DFT results

crystal & space group & case & functional & result \\
\hline
Ga2S3 & R-3c & - & PBE & shear modulus (Hill average) 26.91 GPa; Young's modulus (Hill average) 72.88 GPa; elastic constant C11 137.3 GPa; elastic constant C12 76.17 GPa; elastic constant C13 45.38 GPa \\
tantalum niobium oxide (TaNbO$_{5}$) & Pmn2$_{1}$ & -1.5% biaxial strain in the (001) plane & HSE06@PBE & calculated band gap 3.8 eV \\